First-principles data

We ran r2SCAN on ordered Zr0.5Ti0.5PdCuIn [#115] and found that its lowest zone-centre optic mode frequency (negative when imaginary) is 32.96 1/cm.

We ran r²SCAN+SOC on Mo5 Ta1 [#10] and found that its cell volume per atom is 16.0 A^3/atom.